Computed values

* MgTiN₂ (R3̄m, rhombohedral): r2SCAN+rVV10 net magnetic moment μ 0.00 μ_B/atom
* B2 CaCd: r²SCAN second-highest principal plasma energy divided by the highest 1, flat-surface solar absorptance 30 %, light transmittance τv of a layer of thickness 200 nm under daylight illumination 0.00 %, plasmonic figure of merit −ε′/ε″ at 555 nm 0.22, 555 nm reflectivity 51 %, 555 nm reflectivity contrast between light polarizations 0 points
* MgBe₂Se₃ (Cmc2₁, orthorhombic), temperature: 300, grain: 20, mass of: Be, mass: 40.0: Boltzmann equation in r2SCAN, with Be's mass set to 40 share of κ_lat due to interband phonon tunnelling at 300 K (r2SCAN, Boltzmann equation, mass substitution on one element) 0.84 %, Γ_4ph/Γ_total of heat-carrying phonons at 300 K (r2SCAN, BTE, mass of one element changed) 7.1 %, Λ50 at 300 K (phonon BTE, r2SCAN, mass of one element changed) 102.5 nm, a-axis lattice thermal conductivity κ_lat at 300 K with mass substitution on one element (r2SCAN, phonon BTE) 14.28 W/m·K, phonon thermal conductivity along the b axis at T = 300 K from r²SCAN Boltzmann transport calculations with the mass of one atomic species modified 16.28 W/m·K, lattice thermal conductivity along the c axis at 300 K (BTE, r2SCAN, one element's mass modified) 16.38 W/m·K
* WC-type vanadium mononitride (P6̄m2, hexagonal): r²SCAN r2SCAN electron-phonon resistivity at 300 K in the lowest-resistivity direction, including any SOC correction 19.20 uOhm cm
* rhombohedral samarium: r²SCAN (remark: 4f moments left out) largest site-resolved magnetic moment 0.22 Bohr magnetons, μ0M 0.00 T, abs((N_↑ − N_↓)/(N_↑ + N_↓)) at EF 0.00 %, energetic preference for ferromagnetism over the lowest-lying alternative ordering -21 meV per magnetic atom; vs observed: ordered moment = 0.1 μB (rhombohedral, for Sm)
* AgCdInS3 (Cm): G0W0@r2SCAN (remark: or more) G₀W₀ quasiparticle hole mass in the direction of largest mass 50 m₀
* Na6ScTa3Si6O24 (P1): r²SCAN bulk modulus B0 106 GPa
* Au₄InSb₃ (Cmmm, orthorhombic): r2SCAN+rVV10 color coordinate difference a* − b* 1.7
* Th3P4-type La₃Se₄: GGA-PBEsol bulk modulus B0 74 GPa
* Ca₃Fe₂Re₂O₁₂ (P1, triclinic): r²SCAN largest site-resolved magnetic moment 3.71 Bohr magnetons, μ0M 0.42 T, abs((N_↑ − N_↓)/(N_↑ + N_↓)) at EF 100 %, energetic preference for ferromagnetism over the lowest-lying alternative ordering 16 meV per magnetic atom
* (101̄0) Sc₄AlN₃ surface (P6₃/mmc, hexagonal): r²SCAN work function 2.99 eV
* diiron silicide (P3̄m1, trigonal): r2SCAN+DMFT at 600 K with a fixed double counting relative change in resistivity for a tenfold reduction in the assumed scattering rate 11 %, thermoelectric power factor S²σ of the paramagnetic phase at 600 K from DMFT 3.0 μW/(cm K²), κe (DMFT, 600 K) 6.82 W/m·K
* (0001) Na₅Ag₂Tl₅ surface (R3̄m, rhombohedral): r²SCAN work function 3.08 eV
* Lu₅Re₂O₁₂ (C2/m, monoclinic), gap: HSE06, wavelength: 210, period: 109, width: 33, height: 163: Meep, on r2SCAN with the gap of HSE06 extinction ratio of the wire-grid polarizer at 210 nm 14.7 dB, WGP transmittance T at λ = 210 nm 44 %
* Bi₂SeS₂ (Pnma, orthorhombic), temperature: 300: r2SCAN+rVV10 largest principal value of the r2SCAN BTE lattice thermal conductivity tensor at 300 K 2.02 W/m·K, mean κ_lat at 300 K with no phonon–isotope scattering (r2SCAN phonon BTE) 1.22 W/m·K, Γ_4ph/Γ_total of heat-carrying phonons at 300 K (r2SCAN, BTE) 9.8 %, phonon mean-free-path at a normalised accumulated thermal conductivity of 0.5 at 300 K (Peierls–Boltzmann equation, r²SCAN) 17.6 nm
* Co₅Al₆ (Immm, orthorhombic): r²SCAN V/N 12.2 Å^3/atom